1. Ga2NSb (Cm, No. 8): PBEsol cell volume per atom 18.6 Å3/atom